With transition-state theory on optB88-vdW//r2SCAN+rVV10, we obtain for the reaction Mo(PhEt)(PhEt·H)* + H2 → MoH(PhEt)* + PhEt·H2 on amorphous SiO2 with 4.1 OH per nm², carrying the product of O-H* + Mo(PhEt)2 → O-Mo(PhEt)(PhEt·H)* (surface cell area 1.45 nm², p = 10 Pa) (remark: not checked against measurements; a lower path may exist; one patch of a glass that a learned potential made; the precursor's own reaction is doubtful; the slab has a lower form; with estimated vibrations) a Arrhenius activation energy of the reaction from the adsorbed state (250 °C) of 0.83 eV, a log10 of the rate constant of the reaction from the adsorbed state in s⁻¹ (250 °C) of 3.3, a log10 of the reverse rate constant in s⁻¹ (250 °C) of 11.3 and a log10 of the reaction probability per collision (250 °C) of -14.8.